Simulation summary

Task: estimate the WC result for GaAlN2 (space group Pca21).
Answer: theoretical band gap 3.04 eV

Q: What does HSE give for tetragonal Pb5Se2Te3 (space group I4/mmm)?
A: The theoretical band gap is 0.88 eV.

Task: estimate the N12 result for orthorhombic Hf2CrN3 (space group Immm).
Answer: theoretical band gap 0.00 eV

Q: What does HSE give for monoclinic Ba2AlGa3Se8 (space group Pm)?
A: The theoretical band gap is 3.07 eV.